Simulation summary

formula; symmetry; system; functional; remark; ΔE_f(q = +2) with the Fermi energy at the VBM [eV]
α-TiNI; Pmmn; I on N's site, in equilibrium with the phases into which the crystal would decompose; r2SCAN+rVV10 with HSE06 band edges; further charges may be stable; 2.81